Crystal & Space group & Case & Method & Remark & Electron affinity [eV] \\
\hline
trigonal ordered InTe0.5Se0.5 & P-3m1 & 2D sheet, 1L & HSEsol & doubtful & 4.07 \\
triclinic Cs2 H2 S4 Th1 & P-1 & (110) slab, slab thickness = 6.5 Å & DFT-PBEsol & - & 2.25 \\
tetragonal ordered Mg0.4Zn0.6Se & I-4m2 & (100) slab, slab thickness = 4.1 Å & DFT-r2SCAN & - & 3.20 \\
monoclinic NaRuBi2O6 (sodium ruthenium bismuth oxide) & P2_1/c & (001) slab, slab thickness = 12.0 Å & DFT-r2SCAN & not the ground state & 4.03 \\
monoclinic As1 Cl1 Se1 & C2/m & 2D sheet, 1L & rVV10 & - & 4.93 \\
BaTa2O6 & P-31m & (11-20) surface, 5.3 Å film & BLYP & - & 1.52 \\
triclinic CuWO4 & - & (100) slab, slab thickness = 4.6 Å & DFT-HSE06 & not the ground state & 4.25 \\
rhombohedral Ba2 O6 Pr1 Sb1 & R-3 & (10-10) slab, slab thickness = 3.5 Å & DFT-PBEsol & - & 3.12 \\
cubic Po1 Sr1 & Fm-3m & (110) slab, slab thickness = 11.9 Å & HSEsol & - & 2.78 \\
monoclinic Ca2 O4 Si1 & C2/c & (001) slab, slab thickness = 11.9 Å & DFT-HSE06 & - & 2.05 \\
orthorhombic LiRuO3 (lithium ruthenium oxide) & Pnma & (001) slab, slab thickness = 10.0 Å & DFT-HSE06 & doubtful & 5.82 \\
monoclinic As1 Sb3 Se6 & P2_1/m & 2D sheet, layer count 2 & vdW-DF2 & - & 4.76 \\